{"compound": "MoCl5/hydroxylated wz-ZnO(0001) with a bridging OH coverage of 5.6 nm⁻²", "system": "associative (non-dissociative) adsorption at 0.92 nm⁻²", "method": "r2SCAN+rVV10", "remark": "partly dissociated, with a bond stretched by over 18%; the slab has an unscreened polarization field; at best metastable, as a reacted form is lower in r2SCAN+rVV10; a bond of the surface opens", "deformation energy of the surface [eV]": 3.81, "deformation energy of the adsorbate [eV]": 2.32, "interaction energy of the deformed adsorbate and surface [eV]": -10.95, "nonlocal dispersion term of the adsorption energy [eV]": -0.48, "zero-point energy change on adsorption [eV]": 0.03, "highest harmonic wavenumber of the adsorbate [cm-1]": 379}
{"compound": "CF2 on GaN(0001) with one in four top Ga atoms left bare and the other three H-capped", "system": "associative (non-dissociative) adsorption at 0.95 nm⁻²", "method": "r2SCAN+rVV10", "remark": "the slab has an unscreened polarization field; at best metastable, as a reacted form is lower in r2SCAN+rVV10", "deformation energy of the surface [eV]": 0.25, "deformation energy of the adsorbate [eV]": 0.09, "interaction energy of the deformed adsorbate and surface [eV]": -1.64, "nonlocal dispersion term of the adsorption energy [eV]": -0.20, "zero-point energy change on adsorption [eV]": 0.08, "highest harmonic wavenumber of the adsorbate [cm-1]": 1330}